Simulation summary

Q: What does PBEsol give for ReNiSn in F-43m?
A: The density of electronic states g(E) within roughly 0.4 eV on either side of the Fermi level is 1.132 states/eV per atom, the spin polarization near the Fermi level is -28.61 % and the largest atomic spin magnetic moment is 1.609 Bohr magnetons.

Task: estimate the TM result for cubic yttrium molybdenum oxide Y$_{2}$Mo$_{2}$O$_{7}$ in Fd$\bar{3}$m (at 10 GPa).
Answer: density of electronic states g(E) within roughly 0.4 eV on either side of the Fermi level 0.250 states/eV per atom, spin polarization near the Fermi level 94.07 % and largest atomic spin magnetic moment 1.697 Bohr magnetons

Task: estimate the PBEsol result for PtRh5Al6 in Cmmm.
Answer: density of electronic states g(E) within roughly 0.4 eV on either side of the Fermi level 0.329 states/eV per atom

Q: What does N12 give for Zr2TeSe in P-1?
A: The density of electronic states g(E) within roughly 0.4 eV on either side of the Fermi level is 0.539 states/eV per atom.

Task: estimate the PBEsol result for triclinic vanadium selenide V$_{3}$Se$_{4}$ in P$\bar{1}$ (-0.75% uniaxial strain along [001]).
Answer: density of electronic states g(E) within roughly 0.4 eV on either side of the Fermi level 0.620 states/eV per atom, largest atomic spin magnetic moment 1.569 Bohr magnetons, strain energy 0.406 meV atom⁻¹ and uniaxial stress (+ tensile, − compressive) -1.145 GPa

Task: estimate the r2SCAN+D3(BJ) result for trigonal titanium tin selenide Ti$_{4}$SnSe$_{10}$ in P$\bar{3}$m1.
Answer: density of electronic states g(E) within roughly 0.4 eV on either side of the Fermi level 0.268 states/eV per atom

Q: What does M06-SX give for trigonal ZrMo$_{2}$Si$_{3}$C$_{6}$ in P3m1?
A: The density of electronic states g(E) within roughly 0.4 eV on either side of the Fermi level is 0.201 states/eV per atom.

Task: estimate the rev-vdW-DF2 result for trigonal calcium silver tin antimonide Ca$_{3}$Ag$_{2}$Sn$_{2}$Sb$_{4}$ in P$\bar{3}$m1.
Answer: density of electronic states g(E) within roughly 0.4 eV on either side of the Fermi level 0.207 states/eV per atom

Q: What does optPBE-vdW give for orthorhombic C$_{3}$Te$_{2}$ in Cmce (at 2 GPa)?
A: The density of electronic states g(E) within roughly 0.4 eV on either side of the Fermi level is 0.233 states/eV per atom.

Q: What does r²SCAN give for cubic Ta$_{12}$CoRh$_{3}$ intermetallic in Fm$\bar{3}$?
A: The density of electronic states g(E) within roughly 0.4 eV on either side of the Fermi level is 0.626 states/eV per atom.

Q: What does PBEsol give for orthorhombic cobalt nickel boride CoNiB in Aem2?
A: The density of electronic states g(E) within roughly 0.4 eV on either side of the Fermi level is 1.005 states/eV per atom, the spin polarization near the Fermi level is -24.92 % and the largest atomic spin magnetic moment is 0.618 Bohr magnetons.

Task: estimate the r²SCAN result for tetragonal yttrium copper arsenide Y$_{2}$Cu$_{4}$As$_{5}$ in I4/mmm.
Answer: density of electronic states g(E) within roughly 0.4 eV on either side of the Fermi level 0.299 states/eV per atom